Simulation summary

- hexagonal Sr3CoO5 (space group P63mc, hexagonal): r2SCAN+U formation energy per atom -2.41 eV per atom
- α-SnS (space group Pnma), orbitals: S Sn: r2SCAN+rVV10 S p contribution to the monolayer conduction band minimum 7 %, proportion of tin s states at the bottom of the conduction band of a free-standing single layer 0.0 %, Sn p contribution to the monolayer conduction band minimum 74 %
- Na4PdSe3 (space group Immm): HSE06 computed Eg 0.39 eV
- Ti7Ru2B2 (space group Cmmm): r2SCAN formation energy per atom -0.60 eV per atom